Simulation summary

CdSb₂S₃Br₂ in No. 12 by r²SCAN+rVV10 => mh* (DOS) 3.2 m_e, 300 K effective density of valence-band states NV 1.4e+20 cm⁻³, energy spacing of the two uppermost valence bands 0.06 eV
La4CoNi in P21/m by r2SCAN => occupation n_5d per La atom 2.3, occupied La 5d band center relative to the Fermi level -1.50 eV, occupation n_4f per La atom 0.2, occupied La 4f band center relative to the Fermi level -1.36 eV, occupation n_3d per Co atom 7.9, occupied Co 3d band center relative to the Fermi level -1.74 eV
CuMg₁₄FeO₁₆ in No. 123 by r²SCAN+U => EFG Vzz (Cu) 17.1 ×10²¹ V/m², EFG asymmetry parameter η at the Cu site 0.00, absolute value of eQV_zz/h at the copper nucleus 91.2 MHz, highest Cu NQR frequency 45.6 MHz, EFG Vzz (Fe) 13.3 ×10²¹ V/m², EFG asymmetry parameter η at the Fe site 0.06
Ca₂Cu₂Sn in No. 15 by r2SCAN => intensity reflection coefficient at 450 nm 53 %, intensity reflection coefficient at 550 nm 60 %, intensity reflection coefficient at 633 nm 60 %, intensity reflection coefficient at 650 nm 60 %
La2Pd3Si2 in C2/m by r2SCAN => bulk elastic modulus 96 GPa
ordered InSe₀.₇₅S₀.₂₅ in No. 31 by r²SCAN+rVV10 shifted to the HSE06 gap => static refractive index n(0) 2.65, electronic part of the relative permittivity (εel) 7.02, real refractive index (589 nm) 3.26, optical birefringence (λ → ∞) 0.203, birefringence at 589 nm 0.584, direct absorption onset at α = 1 μm⁻¹ 2.03 eV
C20H14S2 in P-1 by r²SCAN+rVV10 shifted to the HSE06 gap => RI at 589 nm (vibration direction 31° from b) 1.84, principal refractive index at 589 nm (axis inclined 33° to c) 1.96, refractive index at 589 nm in a direction 55° from the a axis 2.16
Ba2BiCu3O6 in P4/mmm by r²SCAN+U => occupation n_5p per Ba atom 5.9, occupied Ba 5p band center relative to the valence band maximum -11.47 eV, occupation n_6s per Bi atom 1.9, occupied Bi 6s band center relative to the valence band maximum -8.73 eV, occupation n_6p per Bi atom 1.3, occupied Bi 6p band center relative to the valence band maximum -4.17 eV
Li₆OsN₄ in No. 137 by r2SCAN => Pugh ratio (K/G) 1.33, vl 6.28 km/s, transverse speed of sound 3.85 km/s, mean sound speed 4.25 km/s, Debye temperature θD 593 K, theoretical minimum κL 1.7 W/mK
Mg16TaAl12 in I-43m by r2SCAN => E_form 0.00 eV per atom
BaCa₂Zn₂Ge₂ in No. 166 by r2SCAN => lightness in the CIE L*a*b* color space 73, CIELAB a* -4, CIELAB b* (+ yellow, − blue) -5, CIE 1976 a,b chroma 6
C₆H₈Br₂HgN₂ in No. 2 by r²SCAN+rVV10 shifted to the HSE06 gap => direct absorption onset at α = 1 μm⁻¹ 3.97 eV, theoretical blueshift of the absorption onset from the bandgap 0.15 eV, direct absorption onset at α = 10 μm⁻¹ 4.29 eV, direct contribution to the absorption coefficient at 589 nm 0.00 per μm, ideal solar cell efficiency for a 0.5 μm thick absorber with direct absorption only 0.0 %